Task: estimate the r²SCAN result for Zr3PtB3 in R-3m.
Answer: mass per unit volume 8.42 g/cm³, formation energy with respect to competing phases 296 meV/atom, crystal binding energy relative to isolated atoms 6.64 eV atom⁻¹ and total density of states (TDOS) at EF 0.56 per eV per atom